Calculated properties

compound & space group & system & method & remark & result \\
\hline
MgCu$_{5}$S$_{5}$Se & P3m1 & +1.5% equibiaxial strain in (0001), other strain components zero & HSE06 & - & N(E) within ~0.4 eV of E$_{F}$ 0.533 states/eV per atom \\
AuPAs & P2$_{1}$3 & - & r2SCAN+SOC & - & N(E) within ~0.4 eV of E$_{F}$ 0.423 states/eV per atom \\
LaNi7O12 & Im-3 & - & BEEF-vdW & - & N(E) within ~0.4 eV of E$_{F}$ 0.591 states/eV per atom; spin polarization near E$_{F}$ -26.06 %; maximum local spin moment 0.575 μ_B \\
W2Pt2S3Se5 & Pm & - & LDA & - & N(E) within ~0.4 eV of E$_{F}$ 0.234 states/eV per atom \\
MnFeAu$_{4}$Pd$_{3}$ intermetallic & P-1 & P-1 ordered phase, 67% dissimilar pairs & HSE06 & - & N(E) within ~0.4 eV of E$_{F}$ 0.294 states/eV per atom; spin polarization near E$_{F}$ -17.61 %; maximum local spin moment 4.516 μ_B \\
Ca$_{3}$Fe$_{2}$O$_{5}$Cl$_{2}$ & I4/mmm & - & PBEsol & - & N(E) within ~0.4 eV of E$_{F}$ 0.425 states/eV per atom; spin polarization near E$_{F}$ -40.76 %; maximum local spin moment 2.744 μ_B \\
vanadium sulfide (V$_{2}$S$_{5}$) & P2$_{1}$/m & - & BEEF-vdW & - & N(E) within ~0.4 eV of E$_{F}$ 0.223 states/eV per atom \\
Y$_{3}$Sc$_{3}$AsSe$_{5}$ & Cm & keeping the Y$_{3}$Sc$_{3}$AsS$_{5}$ lattice & PBEsol & - & N(E) within ~0.4 eV of E$_{F}$ 0.421 states/eV per atom \\
strontium gallium selenide (Sr$_{3}$Ga$_{2}$Se$_{6}$) & I4/mmm & - & HSE06 & - & N(E) within ~0.4 eV of E$_{F}$ 0.144 states/eV per atom \\
tantalum aluminum tungsten nitride (Ta$_{2}$AlWN$_{2}$) & P2$_{1}$/m & - & r²SCAN & - & N(E) within ~0.4 eV of E$_{F}$ 0.375 states/eV per atom \\
zirconium titanium tantalum nitride (Zr$_{4}$TiTaN$_{6}$) & Amm2 & - & SOGGA11 & - & N(E) within ~0.4 eV of E$_{F}$ 0.339 states/eV per atom \\
Sc3SnP2 & P63/mmc & - & r²SCAN & - & N(E) within ~0.4 eV of E$_{F}$ 0.263 states/eV per atom; arithmetic mean of the Voigt and Reuss shear moduli 56.82 GPa; VRH Young's modulus 139.8 GPa; C$_{11}$ 150.9 GPa; C$_{12}$ 47.32 GPa; C$_{13}$ 55.54 GPa \\
ZrSnPt3Se10 & P3m1 & - & HSE06 & - & N(E) within ~0.4 eV of E$_{F}$ 0.074 states/eV per atom \\
ordered CoAl$_{0.5}$In$_{0.5}$O$_{4}$ & P-1 & keeping the Ir$_{2}$AlInO$_{8}$ lattice & PBEsol & - & N(E) within ~0.4 eV of E$_{F}$ 0.560 states/eV per atom; spin polarization near E$_{F}$ -66.94 %; maximum local spin moment 0.975 μ_B \\
calcium copper oxide (CaCu$_{3}$O$_{4}$) & Pm-3n & - & LDA (VWN) & - & N(E) within ~0.4 eV of E$_{F}$ 0.405 states/eV per atom \\
Fe$_{6}$PtNi intermetallic & P4/mmm & P4/mmm ordered phase, 33% dissimilar pairs & r²SCAN & doubtful: it relaxed to a cell whose proportions differ from the given one's by over 8% & N(E) within ~0.4 eV of E$_{F}$ 0.705 states/eV per atom; spin polarization near E$_{F}$ -62.80 %; maximum local spin moment 3.028 μ_B \\